Simulation summary

| Formula | Space group | System | Functional | Remark | Enthalpy of formation [eV/atom] |
|---|---|---|---|---|---|
| Ca2NiGa3Al4 | No. 115 | - | DFT (r2SCAN) | - | -0.39 |
| W4Nb5 | P-3m1 | - | PET-MAD-S 1.6 (machine-learned potential) | - | -0.02 |
| La2Pd4Ga3Si | P-4m2 | - | DFT-PBEsol | - | -0.86 |
| Pb3CdSe4 | No. 139 | I4mm ordering | DFT (r2SCAN) | - | -0.64 |
| Ru3PtNiAl5 | P4mm | - | DFT (r2SCAN) | - | -0.84 |
| ordered Cd0.5Hg0.5Se0.5Te0.5 | No. 156 | - | BEEF-vdW | - | -0.28 |
| Ni2AgSb | P4/mmm | - | DFT (r2SCAN) | - | 0.12 |
| Fr2HfCl6 | P-3m1 | - | DFT-PBEsol | - | -2.04 |
| NaFeF6 | No. 148 | - | MS1 | - | -2.04 |
| CsBrF6 | No. 166 | - | RPA@r²SCAN | doubtful: it includes the strain energy of another functional's geometry | -1.41 |
| Hf2ZrSn2Se10 | No. 164 | - | DFT (LDA) | doubtful: it includes the strain energy of another functional's geometry | -0.92 |
| La2AgAuGa4 | No. 38 | - | DFT (LDA) | doubtful: it includes the strain energy of another functional's geometry | -0.61 |